TiSnO3 (space group P21/m), Cl on O's site, site 2e at 0.81 0.25 0.33, in the growth that favours it most by r2SCAN+rVV10 with HSE06 band edges -> defect formation energy ΔH_D,q (q = +1, E_F = E_V) -0.46 eV
barium magnesium platinum oxide (Ba3MgPt2O9) (space group P-3m1, no. 164) by HSE06 -> computed VBM–CBM gap 0.45 eV
Sn3As2Te2S4 (space group R-3m, no. 166), holes by r2SCAN + SOC (remark: The undoped crystal's own electrons and holes change the coefficient by 10 μV/K or more up to 10¹⁸ per cm³ at 300 K, up to 10¹⁹ at 600 K and up to 10²⁰ at 900 K, and the second set's often at heavier doping and lower temperature too. Those values hang on the gap, and on giving electrons and holes the same relaxation time. r2SCAN usually makes a gap too narrow. HSE06 gives these bands a gap of 0.18 eV) -> thermoelectric power at 900 K and a carrier density of 1e+21 cm⁻³ 95 uV/K
Ge3As2Te6 (space group R3m, no. 160) by r2SCAN + SOC (remark: The undoped crystal's own electrons and holes change the coefficient by 10 μV/K or more up to 10²⁰ per cm³ at 300 K, up to 10²⁰ at 600 K and up to 10²⁰ at 900 K, and the second set's often at heavier doping and lower temperature too. Those values hang on the overlap, and on giving electrons and holes the same relaxation time. r2SCAN can close a real gap. HSE06 gives these bands no gap) -> intrinsic c-axis conductivity per unit relaxation time (σ_c/τ) at room temperature 9.8 ×10¹⁸ per Ω m s, intrinsic c-axis conductivity per unit relaxation time (σ_c/τ) at T = 600 K 12 ×10¹⁸ per Ω m s, intrinsic c-axis conductivity per unit relaxation time (σ_c/τ) at T = 900 K 14 ×10¹⁸ per Ω m s
CsEuHgTe3 (space group Cmcm) by r2SCAN+rVV10 -> size of the Eu NMR quadrupolar coupling C_Q 45.4 MHz, highest Eu NQR frequency 12.3 MHz, V_zz(Hg) -14.0 ×10²¹ V/m², η_Q(Hg) 0.49, size of the Hg NMR quadrupolar coupling C_Q 131 MHz, highest Hg NQR frequency 68.2 MHz
SrCaPt2Zn2 intermetallic (space group P-3m1, no. 164) by r²SCAN -> V_zz(Pt) 15.7 ×10²¹ V/m², η_Q(Pt) 0.00
tungsten molybdenum selenide (WMo2Se6) (space group P3m1, no. 156) by HSE06 + SOC -> number density of carriers of each sign without doping at 600 K 3.2e+14 cm⁻³
SrCaAl intermetallic (space group Cmcm, no. 63) by r²SCAN -> size of the Ca NMR quadrupolar coupling C_Q 1.54 MHz, highest Ca NQR frequency 0.326 MHz, V_zz(Al) -1.12 ×10²¹ V/m², η_Q(Al) 0.23, size of the Al NMR quadrupolar coupling C_Q 3.98 MHz, highest Al NQR frequency 1.18 MHz